| formula | case | functional | remark | result |
|---|---|---|---|---|
| a-SiO2 (1.4 free OH nm⁻²) | etch step (*O)SiF3 + HF(g) + HF(g) → *OH + HF(g) + SiF4(g) (HF breaking the last Si-O back bond, with a second HF as the proton's relay; once the site has reacted with 2 HF), Si center with bond distances of 1.56, 1.57 and 1.58 Å to F and 1.59 Å to O before reaction, 1.59 Å bond cleaved, 1.45 nm² simulation cell | r2SCAN+rVV10 | one patch of a glass that a learned potential made; one site of one small amorphous model; the surface is metastable, as it has a lower form | computed gap of the thin slab with its surface states (before the step) 5.92 eV; computed gap of the thin slab with its surface states (at the transition state) 5.95 eV; computed gap of the thin slab with its surface states (after the step, with any gaseous product gone) 5.94 eV |
| SH/H-terminated Ge(100)-(2×1) (one of each per dimer, all SH on one side of the row) | etch step (*Ge)2(*GeH)Ge(SH) + HBr(g) → (*Ge)2(*GeH)GeBr + H2S(g) (HBr replacing SH), at the Ge (initially S 2.27 Å, Ge 2.45/2.46/2.51 Å) where the 2.27 Å bond breaks, 1.28 nm² cell area | HSE06-D3(BJ)//r2SCAN+rVV10 | its k-points omit Γ, so the gap may be too wide | computed gap of the thin slab with its surface states (before the step) 1.73 eV; highest occupied level of the slab (before the step, relative to vacuum) -5.61 eV; lowest unoccupied level of the slab (before the step, relative to vacuum) -3.87 eV; computed gap of the thin slab with its surface states (at the transition state) 1.50 eV; computed gap of the thin slab with its surface states (after the step, with any gaseous product gone) 1.75 eV; highest occupied level of the slab (after the step, with any gaseous product gone, relative to vacuum) -5.69 eV |
| β-Si3N4(0001) with 6.0 × 10¹⁴ OH/cm² and 6.0 × 10¹⁴ NH/cm² | etch step (*N)2SiF2 + HF(g) + H2O(g) → (*N)SiF3 + *NH + H2O(g) (HF breaking the Si-N back bond, with H2O as the proton's relay; once the site has reacted with 1 HF; the site also has a dative bond to *NH2), in-plane cell area of 1.50 nm² | r2SCAN+rVV10 | one edge is a state of the slab's back; the surface is metastable, as it has a lower form | computed gap of the thin slab with its surface states (before the step) 4.62 eV; computed gap of the thin slab with its surface states (after the step, with any gaseous product gone) 4.63 eV |
| Si0.5Ge0.5(100) fully covered by OH–Si–Ge–H dimers, with the adsorbates on alternating sides of the row | etch step (*Ge)2(*GeH)Si(OH) + HBr(g) → (*Ge)(*GeH)SiBr(OH) + *GeH (HBr breaking the Si-Ge back bond), site: Si, initial bonds: O 1.66 Å, Ge 2.39 Å, Ge 2.39 Å, Ge 2.46 Å, bond broken: 2.39 Å, cell area: 1.22 nm² | HSE06-D3(BJ)//r2SCAN+rVV10 | its k-points omit Γ, so the gap may be too wide; one random arrangement of the alloy | computed gap of the thin slab with its surface states (before the step) 1.89 eV; highest occupied level of the slab (before the step, relative to vacuum) -4.99 eV; lowest unoccupied level of the slab (before the step, relative to vacuum) -3.10 eV; computed gap of the thin slab with its surface states (with the products adsorbed) 2.03 eV |
| bare Si(001) slab with 2×1 surface periodicity | reaction GeH3SiH3(g) → GeH2SiH3* + H* (dissociative adsorption) at facing atoms of two dimer rows (bare Si and bare Si), simulation cell of area 2.36 nm² | HSE06-D3(BJ)//r2SCAN+rVV10 | its k-points omit Γ, so the gap may be too wide | computed gap of the thin slab with its surface states (before the step) 0.94 eV; highest occupied level of the slab (before the step, relative to vacuum) -5.50 eV; lowest unoccupied level of the slab (before the step, relative to vacuum) -4.56 eV |